AlFe2 (P-3m1, no. 164)
functional: DFT-r2SCAN
ΔHf: -0.23 eV per atom

PbY2Te (I41/amd, no. 141)
functional: r²SCAN+rVV10
ΔHf: -1.23 eV per atom

SnNi2Y2 (Immm, no. 71)
functional: DFT-PBEsol
ΔHf: -0.62 eV per atom

In3PTe3 (R3m)
functional: r²SCAN+rVV10
ΔHf: -0.37 eV per atom

Sb2Te2S (R-3m)
functional: r²SCAN+rVV10
ΔHf: -0.19 eV per atom

Bi3OsTh4 (P2/c, no. 13)
functional: r²SCAN+rVV10
ΔHf: -0.69 eV per atom

moncheite (PtTe2)
functional: vdW-DF3-opt2
ΔHf: -0.38 eV per atom
expt.: formation enthalpy = -14 kcal/mol (298 K)

Ga2SiTe (P-4m2, no. 115)
functional: DFT-r2SCAN
ΔHf: -0.18 eV per atom